HSE06 on r2SCAN+rVV10 geometries gives Pr-doped antipolar orthorhombic Pbca HfO2 with 6.25% Pr on the cation sites and 1.56% charge-compensating O vacancies on the O sites (unstressed, disorder represented by a single Hf30Pr2O63 quasirandom cell) (remark: not checked against measurements) a relative energy (polar Pca2_1 phase = 0) of -8.7 meV per formula unit. HSE06 on r2SCAN+rVV10 geometries gives tetragonal (P42/nmc) ZrO2 with V on 6.25% of the cation sites and N on 3.12% of the anion sites (stress-free, one quasi-random Zr30V2O62N2 cell) (remark: the same calculation in r2SCAN+rVV10 missed its lab check) a relative energy (polar Pca2_1 phase = 0) of 10.6 meV per formula unit.